{"formula": "scheelite-type YVO4", "sg": "I41/a", "case": "interstitial H", "xc": "r2SCAN with HSE06 band edges", "N_unpaired (q = +1)": 0.00, "N_unpaired (q = 0)": 1}